DFT results

formula	space group	functional	result
orthorhombic Fr4CuBr3	Cmmm	DFT (PBEsol)	formation energy -1.18 eV per atom
rhombohedral PtTe	R-3m	r2SCAN+D3(BJ)	electronic density of states near the Fermi level (within about 0.2 eV) 0.442 states/eV per atom; Fermi-surface average of v_F 8.295 10⁵ m/s
orthorhombic AgHgSc2Au4Si4	Imm2	r2SCAN meta-GGA	formation energy -0.34 eV per atom
cubic CuPd2Sn	Fm-3m	HISS+SOC	electronic density of states near the Fermi level (within about 0.2 eV) 0.286 states/eV per atom; Fermi-surface average of v_F 12.23 10⁵ m/s
orthorhombic Cd7S4Se3	Imm2	Stillinger-Weber (force field)	compression modulus 58 GPa
Cu2HgIn2Se3S2	Cm	HISS	calculated E_gap 1.20 eV
Fr2AgInCl6	Fm-3m	PET-MAD-S 1.6 (machine-learned potential)	compression modulus 32 GPa
trigonal ZrSeTe	P-3m1	r2SCAN+rVV10	electronic density of states near the Fermi level (within about 0.2 eV) 0.221 states/eV per atom